DFT results

a collision-limit estimate on r2SCAN-D4//PBE0-D3(BJ) with Lindemann falloff run on gas-phase reaction Al(N(CH3)2)2Cl → Al(N(CH3)2)2 + Cl (remark: not checked against measurements) finished: decadic logarithm of the maximum rate coefficient in s⁻¹ at 300 °C in 100 Pa of N2 = -28.3
a collision-limit estimate on r2SCAN-D4//PBE0-D3(BJ) with Lindemann falloff run on the gas-phase reaction SiH2Br2 → SiHBr2 + H (remark: not checked against measurements) finished: decadic logarithm of the maximum rate coefficient in s⁻¹ at 300 °C in 100 Pa of N2 = -17.5
a collision-limit estimate on ωB97M(2)//PBE0-D3(BJ) with Lindemann falloff run on the gas-phase reaction Al(N(CH3)2)2(dmap) → Al(CH3NCH2CH(CH3)O)(N(CH3)2)2 + CH3, dmap: 1-dimethylamino-2-propoxide (remark: not checked against measurements) finished: decadic logarithm of the maximum rate coefficient in s⁻¹ at 300 °C in 100 Pa of N2 = -10.6
a collision-limit estimate on CCSD(T)//PBE0-D3(BJ) with Lindemann falloff run on gas-phase reaction SiH2(CH3)2 → SiH(CH3)2 + H (remark: not checked against measurements) finished: decadic logarithm of the maximum rate coefficient in s⁻¹ at 300 °C in 100 Pa of N2 = -18.5
a collision-limit estimate on ωB97M-V//PBE0-D3(BJ) with Lindemann falloff run on gas-phase reaction Al(C2H5)2(CH3O) → Al(C2H5)(CH3O)(CH2) + CH3 (remark: not checked against measurements) finished: decadic logarithm of the maximum rate coefficient in s⁻¹ at 300 °C in 100 Pa of N2 = -12.6
a collision-limit estimate on r2SCAN-D4//PBE0-D3(BJ) with Lindemann falloff run on the gas-phase reaction Ir(EtCp)(chd) → Ir(cyclo[C(CH2)CHCHCHCH])(chd) + CH3, chd: 1,3-cyclohexadiene (remark: not checked against measurements) finished: decadic logarithm of the maximum rate coefficient in s⁻¹ at 300 °C in 100 Pa of N2 = -7.8
a collision-limit estimate on r2SCAN-D4//PBE0-D3(BJ) with Lindemann falloff run on the gas-phase reaction CHICO → CHI + CO (remark: not checked against measurements; a ground state's spin is unsure) finished: decadic logarithm of the maximum rate coefficient in s⁻¹ at 300 °C in 100 Pa of N2 = -13.3
a collision-limit estimate on r2SCAN-D4//PBE0-D3(BJ) with Lindemann falloff run on gas-phase reaction Zn(C2H5)I → ZnI + C2H5 (remark: not checked against measurements) finished: decadic logarithm of the maximum rate coefficient in s⁻¹ at 300 °C in 100 Pa of N2 = -5.7
a collision-limit estimate on ωB97M(2)//PBE0-D3(BJ) with Lindemann falloff run on the gas-phase reaction AlH2(N(CH3)2) → AlH(N(CH3)2) + H (remark: not checked against measurements) finished: decadic logarithm of the maximum rate coefficient in s⁻¹ at 300 °C in 100 Pa of N2 = -15.9
transition-state theory on CCSD(T)//PBE0-D3(BJ) with Lindemann falloff run on the gas-phase reaction AlH2(EtCp) → AlH2(CH3) + cyclo[C(CH2)CHCHCHCH] (remark: the same calculation in ωB97M-V missed its lab check on main-group rates; a bond opens before this saddle, over an unknown barrier) finished: decadic logarithm of the maximum rate coefficient in s⁻¹ at 300 °C in 100 Pa of N2 = -5.9
a collision-limit estimate on ωB97M(2)//PBE0-D3(BJ) with Lindemann falloff run on gas-phase reaction Si2H6 → SiH3SiH2 + H (remark: not checked against measurements) finished: decadic logarithm of the maximum rate coefficient in s⁻¹ at 300 °C in 100 Pa of N2 = -16.5
a collision-limit estimate on r2SCAN-D4//PBE0-D3(BJ) with Lindemann falloff run on gas-phase reaction SiI4 → SiI3 + I (remark: not checked against measurements) finished: decadic logarithm of the maximum rate coefficient in s⁻¹ at 300 °C in 100 Pa of N2 = -7.5
a collision-limit estimate on CCSD(T)//PBE0-D3(BJ) with Lindemann falloff run on gas-phase reaction IrCl(CO)3 → Ir(CO)3 + Cl (remark: not checked against measurements) finished: decadic logarithm of the maximum rate coefficient in s⁻¹ at 300 °C in 100 Pa of N2 = -18.0
a collision-limit estimate on r2SCAN-D4//PBE0-D3(BJ) with Lindemann falloff run on gas-phase reaction CHICO → CHCO + I (remark: not checked against measurements) finished: decadic logarithm of the maximum rate coefficient in s⁻¹ at 300 °C in 100 Pa of N2 = -6.3
a collision-limit estimate on CCSD(T)//PBE0-D3(BJ) with Lindemann falloff run on gas-phase reaction CH3NNH → CH3 + NHN (remark: not checked against measurements) finished: decadic logarithm of the maximum rate coefficient in s⁻¹ at 300 °C in 100 Pa of N2 = -5.5
a collision-limit estimate on r2SCAN-D4//PBE0-D3(BJ) with Lindemann falloff run on gas-phase reaction Al(N(CH3)2)2(acac) → Al(N(CH3)2)(acac) + N(CH3)2, acac: acetylacetonate (remark: not checked against measurements) finished: decadic logarithm of the maximum rate coefficient in s⁻¹ at 300 °C in 100 Pa of N2 = -11.1